[HSE06+rVV10 on r2SCAN+rVV10 geometries] one V atom on free-standing monolayer GaSe with one Se vacancy in the upper face (remark: not checked against measurements; a trap on the path costs more to leave; from below, a trap on the path costs more to leave; assumes that the spin changes freely; leaving the opening costs more): Ea for penetration of the sheet from above, from the landing site = 1.96 eV, crossing barrier from the lower face to the upper face, with the landed adatom as initial state = 1.08 eV
[rev-vdW-DF2 on r2SCAN+rVV10 geometries] one N atom on free-standing monolayer hexagonal BN containing one divacancy (remark: r2SCAN+rVV10 missed the one such barrier measured; bonds of the sheet break open; the top is no saddle, but the path's highest minimum; only between two bound sites, not for getting free; leaving the opening costs more; changing places with one of the sheet's atoms may be far easier; partly strain, at r2SCAN+rVV10's lattice constant): Ea for sheet penetration from the landing site = 0.00 eV
[HSE06+rVV10 on r2SCAN+rVV10 geometries] one Ca atom on suspended single-layer 1H-MoTe2 with one O substituting for Te on the upper side (remark: not checked against measurements): Ea for penetration of the sheet from above, from the landing site = 3.36 eV, crossing barrier from the lower face to the upper face, with the landed adatom as initial state = 1.66 eV
[rev-vdW-DF2 on r2SCAN+rVV10 geometries] one Ga atom on suspended single-layer 1H-MoTe2 with one O substituting for Te on the upper side (remark: not checked against measurements): Ea for penetration of the sheet from above, from the landing site = 2.73 eV, crossing barrier from the lower face to the upper face, with the landed adatom as initial state = 2.14 eV
[rev-vdW-DF2 on r2SCAN+rVV10 geometries] one Cl atom on free-standing monolayer 1H-WSe2 with one Se vacancy in the upper face (remark: r2SCAN+rVV10 missed the one such barrier measured; bonds of the sheet break open; the atom probably desorbs more easily than it passes; partly strain, at r2SCAN+rVV10's lattice constant): permeation barrier from above, referenced to the landing site = 6.62 eV, below-to-above crossing barrier from the landing site = 4.84 eV
[rev-vdW-DF2 on r2SCAN+rVV10 geometries] one Mg atom on free-standing monolayer 1H-MoTe2 with one Mo vacancy (remark: not checked against measurements; leaving the opening costs more): barrier to cross the sheet from its landing position = 0.00 eV